rVV10 gives In2Y2Se5S (space group #8) (remark: without LO-TO splitting) a highest optical phonon frequency at Γ of 262 cm^-1.